Simulation summary

When Al–vacancy pair on the Pt sublattice in Pt-Al compound PtAl2 in Fm-3m, cubic is calculated with GGA-PBEsol (remark: the same calculation in r2SCAN missed its lab check on diffusion in compounds), the effective energy of formation of the defect at 300 °C, stoichiometric crystal is 2.76 eV. We ran GGA-PBEsol on the Si adatom on Si-terminated W5Si3-type W5Si3(101) (as-cleaved surface cell kept, top atoms shifted to the lowest minimum found) (remark: not checked against measurements; a lower form of the defect may exist) and found that its effective formation energy, measured from the perfectly stoichiometric bulk crystal at 300 °C is 0.29 eV. When the Si adatom on Ca/Si-terminated CrB-type CaSi(001) (ideal cut) is calculated with GGA-PBEsol (remark: not checked against measurements; this ideal face wouldn't be stable in equilibrium), the effective formation energy, measured from the perfectly stoichiometric bulk crystal at 300 °C is -0.02 eV. We ran r²SCAN on the nickel self-interstitial in Ni-Al compound Ni5Al3 in Cmmm, orthorhombic (in the setting with a < b) (remark: not checked against measurements) and found that its effective energy of formation of the defect at 300 °C, stoichiometric crystal is 3.80 eV. We ran GGA-PBEsol on the silicon self-interstitial in hafnium silicide (HfSi) in Pnma, orthorhombic (remark: not checked against measurements) and found that its effective energy of formation of the defect at 300 °C, stoichiometric crystal is 4.53 eV. When Si on Pt's site paired with one Pt vacancy in Pt2Si in I4/mmm is calculated with RPBE (remark: the same calculation in r2SCAN missed its lab check on diffusion in compounds), the effective energy of formation of the defect at 300 °C, stoichiometric crystal is 3.27 eV. When the molybdenum self-interstitial in molybdenum silicide (Mo5Si3) in I4/mcm, tetragonal is calculated with GGA-PBEsol (remark: not checked against measurements; its lowest form is Mo on Si's site plus Si interstitial), the effective energy of formation of the defect at 300 °C, stoichiometric crystal is 5.59 eV and the complex binding energy (isolated defects minus complex) for Mo on Si's site and Si interstitial is 0.48 eV. We ran GGA-PBEsol on the Al adatom on the Al/Li-terminated (111) surface of Cu3Au-type Al3Li (as-cleaved surface cell kept, top atoms shifted to the lowest minimum found) (remark: not checked against measurements; its lowest form is Al on Li's site plus Li adatom; this form of the face wouldn't be stable in equilibrium) and found that its effective formation energy, measured from the perfectly stoichiometric bulk crystal at 300 °C is 0.37 eV. We ran GGA-PBEsol on the Si adatom on Si-terminated MnP-type PdSi(100) (ideal cut) (remark: not checked against measurements; another, rearranged cut of this plane is lower; this ideal face wouldn't be stable in equilibrium) and found that its effective formation energy, measured from the perfectly stoichiometric bulk crystal at 300 °C is -0.58 eV. When interstitial Cu in CuAl2 in I4/mcm is calculated with GGA-PBEsol (remark: not checked against measurements), the effective energy of formation of the defect at 300 °C, stoichiometric crystal is 1.21 eV. When a vacant aluminum site in Al-Hf compound Al3Hf in I4/mmm, tetragonal (D0_22 structure) is calculated with GGA-PBEsol (remark: the same calculation in r2SCAN missed its lab check on diffusion in compounds), the effective energy of formation of the defect at 300 °C, stoichiometric crystal is 2.24 eV. When the Al vacancy on Al/Au-terminated fluorite AuAl2(110) (ideal bulk termination) is calculated with r²SCAN (remark: not checked against measurements; this ideal face wouldn't be stable in equilibrium), the effective formation energy, measured from the perfectly stoichiometric bulk crystal at 300 °C is 0.62 eV.